Calculated properties

crystal & space group & measured & method & remark & bulk over shear modulus & longitudinal sound speed [km/s] & transverse sound speed [km/s] & mean sound speed [km/s] & Debye temperature [K] & minimum lattice thermal conductivity [W/(m K)] \\
\hline
beta-HfNI & - & - & r2SCAN+rVV10 & - & 1.94 & 3.27 & 1.81 & 2.02 & 219 & 0.51 \\
bcc Tl & - & Tl (P63/mmc): transverse speed of sound 480 m/s, Debye temperature 90 K; Tl (hcp, P63/mmc): longitudinal speed of sound 1630 m/s & r2SCAN & metallic, and in good metals electrons carry most of the heat & 4.81 & 1.91 & 0.77 & 0.87 & 84 & 0.20 \\
ScHfCo$_2$ & P4/mmm & - & r2SCAN & metallic, and in good metals electrons carry most of the heat & 1.61 & 5.10 & 2.97 & 3.30 & 392 & 0.98 \\
DyFeSi & P4/nmm & - & r2SCAN & metallic, and in good metals electrons carry most of the heat & 1.92 & 4.61 & 2.55 & 2.84 & 323 & 0.79 \\
CaMg$_9$Pd$_3$ & C2/m & - & r2SCAN & metallic, and in good metals electrons carry most of the heat & 2.25 & 5.00 & 2.64 & 2.95 & 322 & 0.77 \\
Au$_3$In$_2$Sn$_2$ & C2/m & - & r2SCAN & metallic, and in good metals electrons carry most of the heat & 5.46 & 2.66 & 1.02 & 1.16 & 120 & 0.32 \\
ScGaAl & P63/mmc & - & r2SCAN & metallic, and in good metals electrons carry most of the heat & 1.31 & 6.45 & 3.97 & 4.38 & 501 & 1.2 \\
Ba$_7$Ca$_2$Mn$_3$Cr$_2$O$_{20}$ & C2/m & - & r2SCAN+U & - & 2.01 & 5.44 & 2.98 & 3.32 & 402 & 1.0 \\
Rb$_3$AuSn$_4$ & Pmmn & - & r2SCAN & - & 1.96 & 2.35 & 1.30 & 1.45 & 126 & 0.24 \\
monoclinic Cs$_2$CdI$_4$ & P2$_1$/m & - & r2SCAN+rVV10 & - & 2.55 & 1.89 & 0.96 & 1.08 & 89 & 0.16 \\
Ba$_2$In$_2$O$_5$ & I$\bar{4}$2m & - & r2SCAN & - & 2.88 & 4.80 & 2.34 & 2.63 & 302 & 0.79 \\
MoNiIr & P2$_1$/m & - & r2SCAN & metallic, and in good metals electrons carry most of the heat & 2.46 & 5.64 & 2.90 & 3.24 & 407 & 1.1 \\
C$_{14}$H$_9$CuN$_6$S & P$\bar{1}$ & - & r2SCAN+rVV10 & - & 2.47 & 3.86 & 1.98 & 2.22 & 302 & 0.91 \\
C3H4CuN3S & P21/c & - & r2SCAN+rVV10 & - & 2.11 & 4.12 & 2.22 & 2.48 & 345 & 1.0 \\
Ba2ZnAsN & P21/m & - & r2SCAN+rVV10 & - & 1.89 & 3.88 & 2.16 & 2.41 & 243 & 0.52 \\
Y$_7$Ru$_2$Te$_2$ & Imm2 & - & r2SCAN & metallic, and in good metals electrons carry most of the heat & 1.93 & 4.25 & 2.35 & 2.62 & 260 & 0.55 \\
Ca$_5$Al$_2$ & Ibam & - & r2SCAN & metallic, and in good metals electrons carry most of the heat & 1.49 & 5.37 & 3.19 & 3.54 & 332 & 0.65 \\
SrYPt2 & P4/mmm & - & r2SCAN & metallic, and in good metals electrons carry most of the heat & 2.33 & 3.47 & 1.81 & 2.03 & 212 & 0.49 \\
Ta$_2$Nb$_2$Mn & I4/mmm & - & r2SCAN & metallic, and in good metals electrons carry most of the heat & 2.88 & 4.94 & 2.41 & 2.71 & 317 & 0.84 \\
Pd$_7$SnAs$_2$ & I4/mmm & - & r2SCAN & metallic, and in good metals electrons carry most of the heat & 5.62 & 4.33 & 1.64 & 1.86 & 218 & 0.65 \\
Zr2Zn16In & R3m & - & r2SCAN & metallic, and in good metals electrons carry most of the heat & 1.63 & 4.99 & 2.90 & 3.22 & 387 & 0.98 \\
Zr3TaSi2 & Fmm2 & - & r2SCAN & metallic, and in good metals electrons carry most of the heat & 1.39 & 6.23 & 3.78 & 4.17 & 471 & 1.1 \\
Nb8Co & I4/mmm & - & r2SCAN & metallic, and in good metals electrons carry most of the heat & 3.73 & 5.29 & 2.35 & 2.65 & 306 & 0.83 \\
Mn$_8$Ge & Fmmm & - & r2SCAN & metallic, and in good metals electrons carry most of the heat & 2.24 & 4.49 & 2.38 & 2.66 & 323 & 0.85 \\